Cl at the Σ5 (310)[001] symmetric tilt grain boundary in bcc W, one solute atom per 0.79 nm² / r2SCAN meta-GGA (remark: this method missed its lab check) / min E_seg vs. substitutional solute in bulk W (E_seg < 0: segregation favored) -2.34 eV